| formula | system | method | remark | formation energy E_f of the defect with charge 0 for a Fermi level at the top of the valence band [eV] | formation energy E_f of the defect with charge -1 for a Fermi level at the top of the valence band [eV] |
|---|---|---|---|---|---|
| pyrochlore Sc2Si2O7 | Sc antisite on the Si site (Sc_{Si}), under the most favorable growth conditions for the defect | r2SCAN with HSE06 band edges | further charges may be stable | 3.49 | 4.70 |